Calculated properties

1. bare p(2×2) buckled-dimer (100) surface of silicon modified by adding 5.1 hydrogen atoms per square nanometer, recoil ejection of SiH from the surface, center-of-mass impulse on SiH along the outward normal, with its Si atom 1.39 Å below the highest atom and 3 Si-Si bonds to the substrate, cell area 1.18 nm², T = 0 K: HSE06 on r2SCAN geometries (remark: the same calculation in r2SCAN missed its lab check on differences between elements' cohesive energies) energy to remove a neutral SiH fragment to infinity without any relaxation 7.07 eV